Computed values

r²SCAN+rVV10 run on F-covered monoclinic HfO₂(1̄11), 18.3 F atoms/nm², etch step HCl(g) → Cl (on 1 Hf) + H (on 1 O), with the surface's Hf-F and Hf-F formed, and O-Hf and Hf-F parted (HCl splitting its H-Cl bond, starting over Hf and O), 1.31 nm² cell (remark: the saddle covers only a later part of the step; the surface is metastable, as it has a lower form) finished: transition-state Bader charge of the reacting O atom = -1.31 e, transition-state Bader charge of the reacting Hf atom = 2.78 e, transition-state Bader charge of the reacting Cl atom = -0.53 e, transition-state Bader charge of the reacting H atom = 0.55 e